Rh7Zn (space group Fm-3m, #225)
functional: BLYP
mean atomic volume: 14.8 A^3/atom

YCuF6 (space group R-3m)
functional: r2SCAN meta-GGA
magnetic moment: 0.25 Bohr magnetons per atom

Hf2TiRu (space group P4/mmm), -0.75% biaxial strain in the (001) plane
functional: GGA-PBEsol
average DOS within approximately ±0.2 eV of the Fermi level: 1.270 states/eV per atom
mean Fermi velocity ⟨v_F⟩: 2.966 10⁵ m/s
strain energy E_s: 1.621 meV atom⁻¹
average in-plane normal stress (+ tensile, − compressive): -1.671 GPa

corundum-type Mg4Ta2O9, P-3c1 order with 50% unlike pairs
functional: DFT-LDA
remark: doubtful: it includes the strain energy of another functional's geometry
formation energy per atom: -3.25 eV atom⁻¹

CaRuFeP2 (space group I-4m2, #119)
functional: MACE-MPA-0 (machine-learned potential)
Voigt–Reuss–Hill shear modulus: 63.92 GPa
Young's modulus E in the Hill approximation: 152.9 GPa
C11: 209.3 GPa
C12: 59.51 GPa
C13: 45.57 GPa
C33: 94.30 GPa

InVO4 (space group I41/a), on the lattice of ScVO4
functional: r2SCAN meta-GGA
effective mass of electrons: 1.27 mₑ

InAlPSb (space group P-4m2, #115)
functional: HSE06 hybrid DFT
calculated band gap E_g: 0.95 eV

Ti2CrIr2CuGa2 (space group P-4m2, #115), P-4m2 order with 33% unlike pairs
functional: PBEsol+DMFT
calculated band gap E_g: 0.00 eV